formula  symmetry  case  functional  remark  result
Al6InSb7  R3m, no. 160  -  PBEsol  -  polycrystalline transverse sound velocity 2.483 km/s; elastic Debye temperature θD 265.2 K
Rb2PdF3Cl  Amm2  +2.25% shear strain between [001] and [010]  SevenNet-l3i5 (machine-learned potential)  without LO-TO splitting  highest phonon wavenumber at q = 0 (without LO–TO splitting) 463 1/cm